DFT-PBEsol run on orthorhombic Nb2PtSi2 (space group Immm) finished: bulk elastic modulus = 222 GPa
MACE-MPA-0 (machine-learned potential) run on monoclinic IrRu4Ni3 (space group P2/m) finished: bulk elastic modulus = 270 GPa